NbO4Ti (Cmmm) by LAK (remark: doubtful) => electronic density of states near the Fermi level (within about 0.4 eV) 0.467 states/eV per atom
hafnium triselenide (HfSe3), isolated sheet by r²SCAN => electron affinity 4.8 eV
PSb8Te11, isolated sheet by GGA-PBE (remark: doubtful) => largest single-site spin moment (m_max) 0.009 Bohr magnetons
Pd3Zn (P63/mmc), (0001) surface, 6.8 Å film by PW91 => electronic density of states near the Fermi level (within about 0.2 eV) 1.125 states/eV per atom
CoNiPd2 (P4/mmm), substitutional Cu impurity at the Co site (CuCo), 25% Cu by GGA-PBE => a 3.839 angstrom, unit-cell parameter c 3.628 angstrom, mean dopant–neighbour distance over the 12 closest atoms 2.683 angstrom, change in average atomic volume 0.337 %
InN2Sc (I4_1/amd), neutral antisite In on the Sc sublattice (InSc), 32-atom cell, from the pure elements by vdW-DF-C09 (remark: doubtful: it includes the strain energy of another functional's geometry) => formation energy 4.7 eV
AlInS3 (R-3), substitutional Ga impurity at the Al site (GaAl), 1 in 6 by HSE06@PBE (remark: doubtful) => calculated width of the largest electronic gap close to EF 1.970 eV
cubic Laves phase Cr2Nb, substitutional W impurity at the Nb site (WNb), 1 in 8 by GGA-PBEsol => energy of substitution 0.4 eV
Sc2GaAl3N6 (C2/m) by GGA-PBEsol => hole effective mass mh* harmonically averaged over directions 0.516 m₀, Hill-averaged shear modulus GH 163.0 GPa, polycrystalline Young's modulus (Hill) 397.0 GPa, max. Γ phonon freq. (computed cell) 695.9 cm⁻¹, energy relative to the composition-weighted average of ScAlN2 and GaAlN2 in their R-3m forms 5.501 meV/atom
IMgScSe2 (100) surface (I-4m2), 8.5 Å film by rev-vdW-DF2 (remark: doubtful: it includes the strain energy of another functional's geometry) => surface energy σ 0.3 J m-2
BST50 (BaSrTi2O6) (R3m) by GGA-PBEsol => static dielectric constant ε0 123; vs measured: Ba0.5Sr0.5TiO3 (alloy, cubic, Pm-3m): static permittivity 1182 (ceramic, 298 K, at 1 kHz, submicron grains)
B1 zinc(II) oxide by HSE06@PBE => calculated energy gap 2.4 eV; vs measured: ZnO (hexagonal): band gap 3.3 eV (298 K, direct, approximate)
CoMn2O3 (Immm) by GGA-PBEsol => E_form -1.0 eV per atom
CuGaSb2Te5 (P3m1), substitutional I impurity at the Te site (ITe) (site 5 of 5), 1 in 20 by SevenNet-0 (machine-learned potential) (remark: doubtful: it includes the strain energy of another functional's geometry) => energy of substitution -0.5 eV
Pd (Fm-3m), (001) surface, 11.6 Å film by r2SCAN+SOC => surface energy σ 1.8 J m-2; vs measured: Pd (fcc, Fm-3m): mean surface energy 2.1 J/m²
AcN (P63mc), O substituting for N, 1 in 24 by GGA-PBEsol (remark: doubtful) => electronic density of states near the Fermi level (within about 0.4 eV) 0.052 states/eV per atom
BeTe3Zn2 (Imm2) by GGA-PBEsol => a 4.172 angstrom, length of lattice vector b 12.52 angstrom, unit-cell parameter c 5.928 angstrom, theoretical density 5.606 g cm⁻³, average nearest-neighbor distance 2.496 angstrom, average nearest-neighbor distance around Zn (CN = 4) 2.617 angstrom
As2In3Sb (P3m1) by GGA-PBEsol => a 4.411 angstrom, unit-cell parameter c 10.81 angstrom, theoretical density 5.617 g cm⁻³, average nearest-neighbor distance 2.664 angstrom, minimum nearest-neighbour distance 2.629 angstrom
Hf2Se6Ti (R-3), isolated sheet, 2 layers by PBE+D3(BJ) => cleaving energy 0.5 J m-2
C15b Laves phase Cu4MgSn, substitutional Zn impurity at the Cu site (ZnCu), 1 in 16 by PET-OMAD-S (machine-learned potential) => energy of substitution -0.2 eV
CGeMgSe (Pmm2) by PET-MAD-S 1.6 (machine-learned potential) => mean atomic volume 18 Å³ per atom
Cl6Mg2Zn, substitutional S impurity at the Cl site (SCl) (next to 1 Mg and 2 Zn) in a sheet, 1 in 18 by GGA-PBE => net μ_spin per cell 1 Bohr magnetons, largest single-site spin moment (m_max) 0.398 Bohr magnetons
Y2Sc2InN5 (C2/m), (100) surface, 18.8 Å film by LDA => surface energy σ 3.1 J m-2
cubic STO, substitutional Bi impurity at the Ti site (BiTi), 1 in 8 by LDA (remark: doubtful) => net μ_spin per cell 0.413 Bohr magnetons, largest single-site spin moment (m_max) 0.097 Bohr magnetons
Al2GaInN4 (P-42m), neutral native N interstitial (N_i), 64-atom cell by GGA-PBEsol => net μ_spin per cell 1 Bohr magnetons, largest single-site spin moment (m_max) 0.209 Bohr magnetons
ZrTiO4, (100) film, about 8 Å thick, with Se for the outermost O by HSE => calculated energy gap 3.8 eV
SeTeZn2 (11-20) surface (R3m), 8.3 Å film by r²SCAN => electron affinity 3.5 eV
A15 trimolybdenum silicide (Pm-3n) by GGA-PBE => a 4.907 angstrom; vs measured: a = 4.89 Å (cubic)
C2SiSn (P3m1) by GGA-PBE => static dielectric constant ε0 12
GeSb2Se2Te2 (R3m), sheet, 1 layer by rev-vdW-DF2 (remark: doubtful) => ionization potential 5.3 eV
CdGeI4 (Pm) by PBE+D3(BJ) => mean atomic volume 35 Å³ per atom
AlNb2 (P6_3/mmc), neutral antisite Al on the Nb sublattice (AlNb) (11-fold site), 36-atom cell by GGA-PBEsol => electronic density of states near the Fermi level (within about 0.4 eV) 0.685 states/eV per atom